Calculated properties

According to DFT-r2SCAN, Bi2Ge2MnPt7 (space group I4/mmm) has a mean atomic volume of 19.5 Å³/atom.
According to r2SCAN+U+rVV10, VCl3·6H2O (space group P21/c) has a Curie temperature (Tc) of 0.31 K, a mean-field transition temperature TMF of 0.47 K, a Curie-Weiss temperature θCW of 0.47 K, an energy span of the magnon dispersion of 0.24 meV, a spin wave stiffness parameter Dsw of 0.42 meV Å² and a micromagnetic exchange constant of 0.00 pJ/m.
According to DFT-r2SCAN, Rh4SbSi3 (space group Pm) has an imaginary part of the interband dielectric function at 0.5 eV of 9.2, an imaginary part of the interband dielectric function at 0.75 eV of 8.0, an imaginary part of the interband dielectric function at 1 eV of 7.8, an imaginary part of the interband dielectric function at 1.25 eV of 8.2, an imaginary part of the interband dielectric function at 1.5 eV of 10 and an imaginary part of the interband dielectric function at 2 eV of 19.
According to r2SCAN+rVV10, RbPtBi (space group C2/m) has a mean atomic volume of 31.5 Å³/atom.
At the DFT-r2SCAN level, MoNb6Rh (space group Pm-3) shows a Nb 4d projected DOS at the Fermi level (states/eV per Nb atom) of 0.73, a Mo 4d projected DOS at the Fermi level (states/eV per Mo atom) of 0.82 and a Rh 4d projected DOS at the Fermi level (states/eV per Rh atom) of 0.38.
At the DFT-r2SCAN level, Ga4La2MgZn3 (space group P-4m2) shows a G of 43.8 GPa, a Young's modulus of 109 GPa, a transverse contraction ratio of 0.25, a ρ of 6.37 g cm⁻³, a hydrostatic bulk modulus of 72.0 GPa and an A^U of 0.49.
According to DFT-r2SCAN, Li2O7Os2Sr (space group I4/mmm) has an E_f of -1.81 eV atom⁻¹.
At the DFT-r2SCAN level, LaNiSb2 (space group I4/mmm) shows a ρ of 7.43 g cm⁻³.
According to DFT-r2SCAN, CaH4Th (space group P4/mmm) has a D(EF) of 0.24 per eV per atom.
At the DFT-r2SCAN level, Ni5Ir3 (space group Cmmm) shows a C11 of 321 GPa, a C12 of 224 GPa, a C13 of 198 GPa, a C22 of 392 GPa, a C23 of 199 GPa and a C33 of 394 GPa.
According to r2SCAN+rVV10, Ag2Cs2Se4Th (space group C2/m) has an energy separation between the two highest valence bands of 0.37 eV.
At the DFT-r2SCAN level, LaNiAs2 (space group P4/nmm) shows a bandwidth of hyperbolic dispersion of 0.00 eV and a ⟨ε2^inter⟩ (800–2500 nm) of 31.